Task: estimate the ωB97M-V/SMD//B3LYP-D4 with no outer waters result for [MoOF2(OH)(H2O)2]⁰(aq) (distorted octahedral geometry, doublet spin state) (remark: a structure keeps a stray imaginary mode).
Answer: lowest Wiberg bond order from Mo to F 0.53, highest Wiberg bond order from Mo to F 0.60, Wiberg bond order from Mo to oxo 1.93, Wiberg bond order from Mo to hydroxide 0.74, lowest Wiberg bond order from Mo to water 0.17 and highest Wiberg bond order from Mo to water 0.33